| Compound | Space group | System | Functional | Remark | Result |
|---|---|---|---|---|---|
| tetragonal BaCu2O2 (barium copper oxide) | I4_1/amd | point defect Cd_Cu, 1 in 12 | r2SCAN | - | a-axis lattice constant 5.771 Å; cell parameter along the c axis 10.11 Å; average distance from the dopant site to its 2 nearest neighbors 2.263 Å; lattice volume change on a per-atom basis 2.168 % |
| orthorhombic intermetallic Ca2In8Ga | Cmmm | point defect Cd_In (site 3 of 3), 1 in 24 | LDA | doubtful: it includes the strain energy of another functional's geometry | substitution energy 0.02 eV |
| monoclinic Sn2WMo2S10 (tin tungsten molybdenum sulfide) | Cm | - | GAM | - | calculated Eg 0.33 eV |
| tetragonal intermetallic Ta3Mo2 | I4/mmm | point defect Pb_Mo, 1 in 10 | r2SCAN | - | a-axis lattice constant 3.246 Å; cell parameter along the c axis 16.35 Å; average distance from the dopant site to its 8 nearest neighbors 2.903 Å; lattice volume change on a per-atom basis 2.014 % |